DFT results

Task: estimate the RPBE result for Y2TaNbO8 (space group P2, No. 3).
Answer: electron band mass 3.53 m0

Q: What does HSE06@PBE give for LuSF (space group R-3m)?
A: The computed energy band gap is 3.4 eV.

Q: What does DFT (LDA) give for Co2NiSi6 (space group P-3m1, No. 164) (+2.4% biaxial strain in the (11-20) plane, other dimensions held)?
A: The computed energy band gap is 0.0 eV.

Q: What does GFN1-xTB (tight binding) give for Si3GeSn2 (space group Imm2, No. 44) (-1% uniaxial strain along [010])?
A: The strain energy is 0.617 meV/atom and the uniaxial normal stress (compression negative) is -0.776 GPa.

Q: What does DFT (LDA) give for ZrSe2 (space group P-3m1) (-3% uniaxial strain along [11-20])?
A: The lowest optical phonon frequency at Γ (imaginary shown as negative) is 113.1 1/cm.

Q: What does Stillinger-Weber (force field) give for Hg6SeSTe4 (space group C222, No. 21)?
A: The lowest optical phonon frequency at Γ (imaginary shown as negative) is 45.76 1/cm.

Q: What does PET-MAD-S 1.6 (machine-learned potential) give for HgZnSeTe (space group R3m, No. 160) (remark: without LO-TO splitting)?
A: The top zone-centre optical mode is 205 1/cm.

Q: What does DFT-PBEsol give for MgMnOSe (space group Pm, No. 6) (+2% biaxial strain in the (010) plane)?
A: The largest on-site spin moment is 4.071 Bohr magnetons.

Task: estimate the rev-vdW-DF2 result for Zn3MgO4 (space group Cm, No. 8).
Answer: volume per atom 12 Å³ per atom

Q: What does PET-OMat-S (machine-learned potential) give for In3GaAl2N6 (space group P3m1) (P3m1 order with 12% unlike pairs)?
A: The G_H is 74.53 GPa, the aggregate Young's modulus Y (VRH) is 190.7 GPa, the elastic stiffness constant C11 is 244.4 GPa, the elastic stiffness constant C12 is 92.01 GPa, the elastic stiffness constant C13 is 82.92 GPa and the elastic stiffness constant C33 is 293.3 GPa.

Task: estimate the DFT-r2SCAN result for HfTi3Se5O3 (space group Pmm2, No. 25) (remark: doubtful: it includes the strain energy of another functional's geometry).
Answer: formation energy -1.9 eV atom⁻¹

Q: What does PET-OMat-S (machine-learned potential) give for Cd6SSe4Te (space group P3m1, No. 156) (remark: without LO-TO splitting)?
A: The top zone-centre optical mode is 255 1/cm.